Calculated properties

Q: What does r²SCAN give for BaZnBe$_2$F$_8$ (C2/m, #12)?
A: The hole effective mass along b is 12 m0 and the m$_h$ at 2° to the (100) plane normal is 27 m0.

Q: What does r²SCAN give for Ca$_2$CuScO$_3$Se (P4/nmm, #129)?
A: The in-plane (ab) hole effective mass is 0.84 m0.

Q: What does r2SCAN+U give for Na$_3$MoF$_6$ (P2$_1$/c, #14)?
A: The electron effective mass m$_e$* at 11° from c is 0.57 m0 and the effective electron mass m*$_e$ (⊥ to that direction) is 0.58 m0.

Task: estimate the r²SCAN result for YAuZnGa$_2$ (I-4m2, #119).
Answer: Drude plasma energy ħΩ_p 5.99 eV, rms electron group velocity at E$_F$ 8.92 ×10⁵ m/s, bulk resistivity × electron mean free path 12.8 ×10⁻¹⁶ Ω m², ħω_p,min 5.52 eV, ω$_p$,max 6.84 eV and resistivity × MFP along the best axis 9.69 ×10⁻¹⁶ Ω m²

Q: What does r²SCAN give for Y$_2$Sc$_2$Si$_2$N (I4/mmm, #139)?
A: The C11 is 214 GPa, the C12 is 54.9 GPa, the C13 is 49.5 GPa, the C33 is 178 GPa, the C44 is 52.5 GPa and the C66 is 92.1 GPa.

Q: What does r²SCAN give for MnIr$_8$ (I4/mmm, #139)?
A: The enthalpy of formation is -0.1 eV atom⁻¹.

Task: estimate the r²SCAN result for GaCr3S5 (P1).
Answer: formation energy relative to the convex hull 80 meV atom⁻¹, cohesive energy 4.01 eV atom⁻¹ and density 3.74 g/cc

Q: What does r²SCAN give for Mg$_3$IrIn$_3$Ge$_2$ (P-62m, #189)?
A: The Drude plasma energy ħΩ_p is 4.85 eV, the rms electron group velocity at E$_F$ is 7.64 ×10⁵ m/s, the bulk resistivity × electron mean free path is 16.8 ×10⁻¹⁶ Ω m², the ħω_p,min is 4.21 eV, the ω$_p$,max is 5.92 eV and the resistivity × MFP along the best axis is 12.0 ×10⁻¹⁶ Ω m².

Q: What does r2SCAN+U give for Rb$_2$NaMn$_3$F$_{12}$ (P-1, #2)?
A: The net magnetic moment μ is 0.7 μB per atom.

Task: estimate the r²SCAN result for Hf$_2$Ni$_2$Ir$_2$ZnAl (P-4m2, #115).
Answer: C11 289 GPa, C12 114 GPa, C13 191 GPa, C33 211 GPa, C44 87.5 GPa and C66 12.2 GPa

Q: What does r²SCAN give for Zr$_4$NbZn$_5$ (P4/mmm, #123)?
A: The shortest Nb–Zn bond length is 2.77 Å and the shortest Zr–Zn bond length is 2.87 Å.

Q: What does r2SCAN+rVV10 give for dicesium uranyl tetrachloride (C2/m, #12)?
A: The C11 is 31.1 GPa, the C12 is 12.5 GPa, the C13 is 13.5 GPa, the C22 is 28.5 GPa, the C23 is 14.5 GPa and the C33 is 30.7 GPa.

Q: What does r2SCAN+U shifted to the HSE06 gap give for MnSnF$_4$ (I4$_1$md, #109)?
A: The photon energy hν at the 1 per micron onset of direct absorption is 4.72 eV, the calculated absorption threshold measured from the band-gap energy is 0.10 eV, the photon energy hν at the 10 per micron onset of direct absorption is 4.76 eV, the direct absorption coefficient at 589 nm is 0.00 per μm and the ideal solar cell efficiency for a 0.5 μm thick absorber with direct absorption only is 0.0 %.

Task: estimate the r2SCAN + spin-orbit coupling result for CaMnGa$_3$ (I-4m2, #119).
Answer: MAE density -0.24 MJ/m³ and magneto-crystalline anisotropy energy E$_{MCA}$ -0.15 meV per magnetic atom

Task: estimate the r²SCAN result for Y$_2$Co$_{17}$ (R-3m, #166).
Answer: Y 4d orbital occupancy per atom 2.4, band center ε_4d − E$_F$ of occupied Y states -2.81 eV, Co 3d orbital occupancy per atom 7.8 and band center ε_3d − E$_F$ of occupied Co states -2.91 eV

Task: estimate the r²SCAN result for Zr4Rh3Cu (Pmmm).
Answer: enthalpy of formation -0.6 eV atom⁻¹